First-principles data

Formula, Space group, Theory, Remark, Energy of mixing from Pt2CuAl and Ag2CuAl in the P4/mmm structure [meV/atom]
orthorhombic Al2Cu2PtAg3, "Fmmm, #69", r2SCAN+SOC, doubtful: the cell and its end members may not have kept one structure, 12.79